Simulation summary

HISS run on Si dangling bond (backed by two O and one Si) with added Cl near the interface of SiO2 on Si0.75Ge0.25(110) strained to Si, 1.4 Å into the amorphous SiO2 from interface 1 (remark: one site in one model; shallow levels aren't counted; a lower structure may be missing) finished: q (E_VBM ≤ EF ≤ E_CBM, Si0.75Ge0.25) = 0.00 e
HSE run on Si dangling bond (backed by one Ge, one O and one Si) with As in place of the Si near the interface of HfO2/SiO2 on Si0.75Ge0.25(001) strained to Si, 0.6 Å into the Si0.75Ge0.25 from interface 1, the upper (001) face of Si0.75Ge0.25 against SiO2 (remark: one site in one model; shallow levels aren't counted) finished: q (E_VBM ≤ EF ≤ E_CBM, Si0.75Ge0.25) = 0.00 e